We ran r²SCAN+rVV10 on the (120) surface of HgCd4Te5 (I-4) and found that its ionisation potential from a semi-local functional is 5.42 eV and its EA (semi-local DFT) is 4.59 eV.
When intermetallic Nb$_{2}$Mn$_{3}$Co (P6$_{3}$/mmc) is calculated with r2SCAN, the largest local moment is 2.76 μB, the μ$_{0M}$ is 0.00 T, the spin polarization ratio at the Fermi energy (absolute value) is 0.00 % and the ferromagnetic stabilization energy relative to the lowest competing magnetic order is -52 meV per magnetic atom.